Nb2N (P-31m, #162), Na diffusing by the vacancy mechanism, substituting for Nb, as a complex with a vacant Nb site by r²SCAN => Q_Bader(Na), lowest-energy state 0.78 e, magnetic moment of Na in the lowest-energy state 0 μ_B, relaxation volume in the lowest-energy state -3.0 Å^3, minimum Na-N distance in the ground state 2.24 Å
Mo3Si (Pm-3n, #223), Na diffusing interstitially by r²SCAN => Bader charge on Na at the saddle point 0.65 e, local magnetic moment on Na in the transition state 0 μ_B, V_rel (saddle point) 21.1 Å^3, shortest Na-Si interatomic distance at the saddle point 2.16 Å, shortest Na-Mo interatomic distance at the saddle point 2.16 Å
CdTe, defect pair of Cl on the Te site and Na on the Cd site, charge 0, atom: Na with 1 Cl at 2.69 Å and 3 Te at 3.03 to 3.04 Å, part of the defect by r²SCAN => ground-state Bader charge of Na 0.84 e
TaN (P-62m), Na on Ta's site, the lowest of the inequivalent sites by r²SCAN => QTAIM atomic charge q(Na) 0.82 e, local magnetic moment on Na 0 μ_B, defect relaxation volume 0.7 Å^3, shortest Na-N interatomic distance 2.25 Å, shortest Na-Ta interatomic distance 2.87 Å
V2N (P-31m, #162), Na on the vanadium site by r²SCAN => QTAIM atomic charge q(Na) 0.76 e, local magnetic moment on Na 0 μ_B, defect relaxation volume 4.5 Å^3, shortest Na-N interatomic distance 2.10 Å
NiSi2 (Fm-3m, #225), Na diffusing by the vacancy mechanism, substituting for Si, as a complex with a vacant Si site by r²SCAN => Q_Bader(Na), lowest-energy state 0.79 e, magnetic moment of Na in the lowest-energy state 0 μ_B, relaxation volume in the lowest-energy state -3.9 Å^3, minimum Na-Ni distance in the ground state 2.34 Å, minimum Na-Si distance in the ground state 2.97 Å